## Ca6Si2O in No. 14, H interstitial (H_i)
r²SCAN, against HSE06's band edges results
formation energy of H_i⁺ at the VBM: -0.77 eV

## AlSiSe3 in No. 162
r²SCAN+rVV10 results
D_calc: 4.25 g/cm^3
formation energy with respect to competing phases: 1 meV/atom
cohesive energy per atom: 4.06 eV/atom